Compound	Case	Functional	Remark	Energy relative to the wurtzite phase [meV per formula unit]
zinc blende Zn0.67Mg0.33O doped with 8.33% Sr on the cation sites	fully relaxed, single Zn28Mg16Sr4O48 SQS	DFT-r2SCAN	not checked against measurements	25.9
Zn+Ti co-substituted rocksalt AlN (cation-site fractions: 12.5% Zn, 12.5% Ti)	fully relaxed, single Al36Zn6Ti6N48 SQS	DFT-PBEsol	the same calculation in r2SCAN+rVV10 missed its lab check	169.2
magnesium-doped ZnO, hexagonal BN-like polymorph with planarity enforced, 58.3% cation-site doping	fully relaxed, single Mg28Zn20O48 SQS	DFT-r2SCAN	not checked against measurements	-1.7
layered hexagonal GaN co-doped with 4.17 cat% Zn and 2.08 cat% Ta, held flat	fully relaxed, single Ga45Zn2TaN48 SQS	DFT (LDA)	not checked against measurements	439.1
rs-GaN with 4.17 cation% Nd	fully relaxed, single Ga46Nd2N48 SQS	DFT-PBEsol	the same calculation in r2SCAN+rVV10 missed its lab check	802.6
zinc blende Ga0.75Sc0.25N with Lu on 2.08% of the cation sites	stress-free, one quasi-random Ga35Sc12LuN48 cell	r2SCAN+rVV10	not checked against measurements	57.3
Hf/C co-doped AlN (4.17% Hf on metal sites, 4.17% C on anion sites) constrained to the flat-layered hexagonal geometry	fully relaxed, single Al46Hf2C2N46 SQS	DFT (LDA)	not checked against measurements	162.0
lanthanum-doped Ga0.75Sc0.25N, hexagonal BN-like polymorph with planarity enforced, 12.5% cation-site doping	fully relaxed, single Ga30Sc12La6N48 SQS	DFT-PBEsol	not checked against measurements	204.7
Mg-Ta codoped zincblende AlN with 33.3% and 16.7% of the cations replaced, respectively	fully relaxed, single Al24Mg16Ta8N48 SQS	r2SCAN+rVV10	not checked against measurements	91.9
layered hexagonal (held flat) AlN with Mg on 4.17% of the cation sites and Ta on 2.08% of the cation sites	stress-free, one quasi-random Al45Mg2TaN48 cell	HSE06 on r2SCAN+rVV10 geometries	not checked against measurements	183.2
ytterbium-doped AlN, hexagonal BN-like polymorph with planarity enforced, 8.33% cation-site doping	fully relaxed, single Al44Yb4N48 SQS	DFT (LDA)	not checked against measurements	165.2
zinc blende GaN doped with 50% Sc on the cation sites	fully relaxed, single Ga24Sc24N48 SQS	DFT (LDA)	not checked against measurements	65.6
scandium-doped AlN, hexagonal BN-like polymorph with planarity enforced, 20.8% cation-site doping	fully relaxed, single Al38Sc10N48 SQS	HSE06 on r2SCAN+rVV10 geometries	not checked against measurements	131.6
sphalerite-type AlN with 18.8% Zn occupancy of the cation sites and a compensating vacancy fraction of 6.25% on the N sites	fully relaxed, single Al39Zn9N45 SQS	DFT (LDA)	not checked against measurements	74.1
vacancy-compensated Zr-doped zinc-blende AlN (Zr on 12.5% and vacancies on 4.17% of cation sites)	fully relaxed, single Al40Zr6N48 SQS	DFT (LDA)	not checked against measurements	84.0
layered hexagonal AlN co-doped with 16.7 cat% Ca and 16.7 cat% Si, held flat	fully relaxed, single Al32Ca8Si8N48 SQS	DFT-r2SCAN	not checked against measurements	329.3
rock salt Al0.67Sc0.33N with compensating vacancies on 2.08% of the cation sites and compensating vacancies on 2.08% of the N sites	fully relaxed, single Al31Sc16N47 SQS	DFT-PBEsol	the same calculation in r2SCAN+rVV10 missed its lab check	-6.7
zinc blende AlN doped with 33.3% Dy on the cation sites	fully relaxed, single Al32Dy16N48 SQS	DFT-PBEsol	not checked against measurements	88.6
zinc blende GaN with Sc on 16.7% of the cation sites	stress-free, one quasi-random Ga40Sc8N48 cell	HSE06 on r2SCAN+rVV10 geometries	not checked against measurements	33.3
zinc blende Al0.83Sc0.17N doped with 16.7% Ga on the cation sites	fully relaxed, single Al32Sc8Ga8N48 SQS	DFT (LDA)	not checked against measurements	62.0
Ca-Zr codoped zincblende GaN with 8.33% and 8.33% of the cations replaced, respectively	fully relaxed, single Ga40Ca4Zr4N48 SQS	DFT-r2SCAN	not checked against measurements	31.8
Ca+Si co-substituted rocksalt AlN (cation-site fractions: 4.17% Ca, 4.17% Si)	fully relaxed, single Al44Ca2Si2N48 SQS	HSE06 on r2SCAN+rVV10 geometries	the same calculation in r2SCAN+rVV10 missed its lab check	342.3
rs-Al0.75Sc0.25N with 8.33 cation% Lu	fully relaxed, single Al32Sc12Lu4N48 SQS	DFT (LDA)	the same calculation in r2SCAN+rVV10 missed its lab check	56.6
rock salt GaN with Ca on 12.5% of the cation sites and compensating vacancies on 4.17% of the N sites	stress-free, one quasi-random Ga42Ca6N46 cell	DFT (LDA)	the same calculation in r2SCAN+rVV10 missed its lab check	522.1